Task: estimate the r2SCAN meta-GGA result for the (10-17) surface of rhombohedral COTi2 (R-3m).
Answer: work function φ 3.3 eV

Task: estimate the r2SCAN meta-GGA result for the (100) surface of BaSbTe3 (P21/c).
Answer: work function φ 4.5 eV

Task: estimate the r2SCAN meta-GGA result for the (100) surface of tetragonal IrLuSi3 (I4mm).
Answer: work function φ 4.4 eV

Task: estimate the r2SCAN meta-GGA result for the (11-20) surface of hexagonal Ag4AuSr (P-6m2).
Answer: work function φ 3.8 eV